First-principles data

* HgZn4Se4Te (R3m): MACE-MPA-0+D3(BJ) (machine-learned potential) polycrystalline shear modulus in the Voigt-Reuss-Hill approximation 15.92 GPa, E_Hill 43.50 GPa, elastic constant C11 79.20 GPa, elastic constant C12 37.80 GPa, elastic constant C13 38.59 GPa, elastic constant C33 104.6 GPa
* IrIn4 (Im-3m): MS-B86bl (remark: doubtful) density of states within about 0.2 eV of the Fermi energy 0.812 states/eV per atom